Computed values

Within rev-vdW-DF2, the zirconium niobium telluride ZrNbTe4 (C2/m) is found to have a V/N of 28 Å3/atom.